r2SCAN+rVV10 run on Tl2Au2P2Se6 (space group C2/m) finished: minimum phosphorus–selenium bond distance d_min = 2.16 Å, minimum gold–selenium bond distance d_min = 2.43 Å, minimum thallium–selenium bond distance d_min = 3.19 Å
r2SCAN+rVV10 run on C14H8Cl2N2O2 (space group P2_1/c) finished: per-atom electron population of the occupied N(2p) states = 3.1, occupied N 2p band center relative to the valence band maximum = -4.09 eV, per-atom electron population of the occupied Cl(3p) states = 5.1, occupied Cl 3p band center relative to the valence band maximum = -3.05 eV
r2SCAN meta-GGA run on VGa12Al6 (space group R-3) finished: ρ × λ (worst axis) = 16.2 ×10⁻¹⁶ Ω m²
r2SCAN meta-GGA run on HoFe4Al8 (space group I4/mmm) finished: lightness (L*) = 75, a* coordinate in CIELAB color space = 4, b* coordinate in CIELAB colour space = 1, C* value in CIELAB color space = 4
r2SCAN meta-GGA run on Ca3Al2Si4 (space group C2/m) finished: compression modulus = 60 GPa
r2SCAN+rVV10 shifted to the HSE06 gap run on Na2ZnBr4 (space group Pnma) finished: RI at 589 nm (along a) = 1.75, refractive index nb at 589 nm = 1.75, refractive index n in the crystallographic c direction at λ = 589 nm = 1.77
r2SCAN meta-GGA run on La3Co13B2 (space group P6/mmm) finished: saturation magnetization = 0.79 T, spin polarization at the Fermi level = -62 %
r2SCAN meta-GGA run on YIrGa (space group Pnma) finished: ⟨q_Bader⟩(Y) = 1.71 e, ⟨q_Bader⟩(Ir) = -1.76 e, ⟨q_Bader⟩(Ga) = 0.05 e